Computed values

- FeTiTe in F-43m: r2SCAN meta-GGA energy of formation -0.41 eV/atom
- triclinic RuP₃ in P-1: r2SCAN meta-GGA energy of formation -0.43 eV/atom
- Zr5Pt3 in P63/mcm: r2SCAN meta-GGA energy of formation -0.91 eV/atom
- cubic MoCr in Pm-3m: DFT (PBE) energy of formation 0.06 eV/atom
- monoclinic FeO(OH)·H₂O in Cm: r2SCAN+U+rVV10 energy of formation -1.21 eV/atom; vs measured: Fe(OH)3 (phase not stated): formation enthalpy = -823 kJ/mol (298.15 K)
- trigonal Li₃MnC in P3m1: r2SCAN meta-GGA energy of formation 0.07 eV/atom
- monoclinic GdCu₂I₅ in C2: r2SCAN meta-GGA energy of formation -0.88 eV/atom
- monoclinic KTcCl₃ in C2/c: r2SCAN+rVV10 energy of formation -1.48 eV/atom
- Ca2MnO2(OH)3 in P-1: r2SCAN+U+rVV10 energy of formation -2.16 eV/atom
- rhombohedral Ba₃Sc₄O₉ in R-3m: r2SCAN meta-GGA energy of formation -3.53 eV/atom
- tetragonal LiMgFeF₆ in P4₂nm: DFT (PBE) energy of formation -2.80 eV/atom
- orthorhombic FeF₂ (iron difluoride) in Pbcn: r2SCAN+U energy of formation -2.51 eV/atom; vs measured: FeF2 (P42/mnm): formation enthalpy = -711.3 kJ/mol, or -2.457 eV/atom (298 K)
- α-elemental boron: r2SCAN meta-GGA energy of formation 0.00 eV/atom; vs measured: B (amorphous): formation enthalpy = 0.9 kcal/mol (298 K)
- trigonal Pt₄Se₃Cl₂ in P-3m1: r2SCAN+rVV10 energy of formation -0.42 eV/atom
- trigonal Ba₇Rh₁₃ in P-3m1: r2SCAN meta-GGA energy of formation -0.09 eV/atom
- monoclinic Li₅Fe₂O₇ in Cc: r2SCAN+U energy of formation -1.70 eV/atom
- rhombohedral LaIrH₆ in R-3m: r2SCAN meta-GGA energy of formation -0.51 eV/atom
- orthorhombic La₂NiAu in Pmma: r2SCAN meta-GGA energy of formation -0.56 eV/atom
- tetragonal CsCuF₃ in I4/mcm: r2SCAN+rVV10 energy of formation -2.40 eV/atom
- rhombohedral CsRb₂Au₃P₂ in R-3m: r2SCAN+rVV10 energy of formation -0.58 eV/atom
- orthorhombic SbAsO₃ in Pna2₁: r2SCAN meta-GGA energy of formation -1.31 eV/atom
- rhombohedral CsLaZn₃Te₅ in R3m: r2SCAN meta-GGA energy of formation -0.99 eV/atom
- monoclinic LiCo₂O₄ in P2/m: r2SCAN+U+rVV10 energy of formation -1.34 eV/atom
- cubic ordered CsIn₀.₅Al₀.₅F₃ in Fm-3m: r2SCAN meta-GGA energy of formation -3.16 eV/atom